Simulation summary

crystal & symmetry & case & functional & result \\
\hline
AgAl5 & P-3m1, no. 164 & - & r2SCAN meta-GGA & density of states within about 0.2 eV of the Fermi level 0.360 states/eV per atom \\
ordered InP0.2As0.8 & I4/mmm, no. 139 & - & r2SCAN meta-GGA & density of states within about 0.2 eV of the Fermi level 0.499 states/eV per atom \\
ScNi4Zn & F-43m, no. 216 & +1.5% (001) biaxial strain, out-of-plane dimension fixed & r2SCAN meta-GGA & density of states within about 0.2 eV of the Fermi level 0.609 states/eV per atom; energy relative to the unstrained cell 6.369 meV/atom; mean in-plane stress, positive in tension 5.241 GPa \\
Pt2AuSn4 & R-3m, no. 166 & (0001)-plane biaxial strain: +2% & DFT (PBEsol) & density of states within about 0.2 eV of the Fermi level 0.331 states/eV per atom; energy relative to the unstrained cell 9.413 meV/atom; mean in-plane stress, positive in tension 3.540 GPa \\
Ag2CuBi3 & P3m1, no. 156 & - & optB86b-vdW & density of states within about 0.2 eV of the Fermi level 0.352 states/eV per atom \\
NiMgAs & F-43m & on the lattice of NiZnAs & HSE06 hybrid DFT & density of states within about 0.2 eV of the Fermi level 0.366 states/eV per atom; largest spin moment on one atom 0.000 μB \\
Ni7AlGe2 & I4/mmm, no. 139 & - & BEEF-vdW & density of states within about 0.2 eV of the Fermi level 0.488 states/eV per atom \\
Sc4AsSe4 & C2/m & on the lattice of Sc4AsTe4 & HSE06 hybrid DFT & density of states within about 0.2 eV of the Fermi level 0.312 states/eV per atom \\
Cd5Cu & P4/mmm, no. 123 & - & HSE06 hybrid DFT & density of states within about 0.2 eV of the Fermi level 0.312 states/eV per atom \\
Fe6CoSi & P4/mmm & +1% biaxial strain in the (110) plane & r2SCAN meta-GGA & density of states within about 0.2 eV of the Fermi level 0.635 states/eV per atom; spin polarisation near the Fermi level -45.35 %; largest spin moment on one atom 2.566 μB \\
NbW5Mo & Fmm2, no. 42 & (010)-plane biaxial strain: +2% & DFT (PBEsol) & density of states within about 0.2 eV of the Fermi level 0.456 states/eV per atom; energy relative to the unstrained cell 19.27 meV/atom; mean in-plane stress, positive in tension 9.217 GPa \\
vanadium ditelluride & P6_3mc, no. 186 & pressure: 0.5 GPa & rev-vdW-DF2 & density of states within about 0.2 eV of the Fermi level 0.675 states/eV per atom; spin polarisation near the Fermi level -0.59 %; orbital moment of the most magnetic element -0.013 μB \\